With HSE, we obtain for an ultrathin sheet of BiSbSeTe2 (remark: doubtful) an electron affinity of 4.21 eV.

With HSEsol, we obtain for an ultrathin sheet of SbGaSe2S (bilayer, 180° twist, Se on top of Sb) (remark: doubtful) an electron affinity of 4.70 eV.

Calculations on ZnPb4 [No. 68] with PET-OMAD-S (machine-learned potential) yield a heat of formation of 0.08 eV atom⁻¹.

With HSE06@PBE, we obtain for a sheet of BiSbTe3 (two layers, turned 180°, Te over Bi) (remark: doubtful) an IP of 4.94 eV.

With LAK, we obtain for Al [Fm-3m] a theoretical band gap E_g of 0.00 eV. Measurements on Al (Fm-3m) find a band gap of 0 eV (a metal, no gap).

Calculations on FeMo [No. 221] (superlattice, 1/1 stacking) with EAM (force field) yield a cell volume per atom of 13.6 Å3/atom.

With WC, we obtain for In2NSb [P-4m2] a near-Fermi-level density of states (DOS, window half-width ≈ 0.4 eV) of 0.443 states/eV per atom.

With GGA-PBEsol, we obtain for H2Cd2O2BrCl [P3m1] (3 + 3 superlattice) a hole eff. mass (directional harmonic avg.) of 0.875 m_e.

Calculations on SbAsS2I2 [No. 11] (superlattice, 4/4 stacking) with GLLB-SC (remark: doubtful) yield a hole eff. mass (directional harmonic avg.) of 0.668 m_e.

Calculations on AlGaAs2 [No. 156] (superlattice, 2/2 stacking) with GFN1-xTB (tight binding) yield a bulk elastic modulus of 61 GPa.

With SevenNet-0 (machine-learned potential), we obtain for LiAgPdO2 [Imm2] a heat of formation of -0.72 eV atom⁻¹.

Calculations on InGaAl2As3Sb [No. 4] (superlattice, 2/2 stacking) with GGA-PBEsol yield a hole eff. mass (directional harmonic avg.) of 0.117 m_e.

Calculations on FeCo2CSn [No. 123] with GGA-PBEsol yield a near-Fermi-level density of states (DOS, window half-width ≈ 0.4 eV) of 0.921 states/eV per atom, a near-E_F spin polarization of -5.23 % and a maximum site-projected spin moment of 0.546 Bohr magnetons.

With vdW-DF, we obtain for an ultrathin sheet of MoSeTe (2L, parallel, top-layer Te over bottom-layer Mo) a theoretical smallest direct gap of 0.355 eV.

Calculations on an ultrathin sheet of MnBi2Te4 with rSCAN yield an electron affinity of 3.97 eV.

With LDA, we obtain for an ultrathin sheet of HfSTe a near-Fermi-level density of states (DOS, window half-width ≈ 0.2 eV) of 0.270 states/eV per atom.

Calculations on Fe2SeTe [No. 187] with GGA-PBEsol yield a theoretical band gap E_g of 0.00 eV.

With GGA-PBE, we obtain for ScVAlAs [No. 6] a cell volume per atom of 16.9 Å3/atom.

With GGA-PBE, we obtain for HCaOCl [No. 186] a heat of formation of -2.15 eV atom⁻¹.

With PW91, we obtain for WCo2Al [No. 123] a theoretical band gap E_g of 0.00 eV.

Calculations on ZrMoN2 [No. 187] with PET-MAD-S 1.6 (machine-learned potential) yield an elastic stiffness constant C44 of 10.33 GPa, a max. Γ phonon freq. (computed cell) of 530.1 1/cm and a Hill-averaged Poisson ratio of 0.440.

Calculations on In2GaAs2Sb [P3m1] with PET-OMat-S (machine-learned potential) yield a heat of formation of -0.16 eV atom⁻¹.

Calculations on an ultrathin sheet of PbBr2 with HSE06@PBE yield an IP of 7.62 eV.

Calculations on SiSe2 [No. 72] with PBE+D3(BJ) yield a hole eff. mass (directional harmonic avg.) of 1.181 m_e.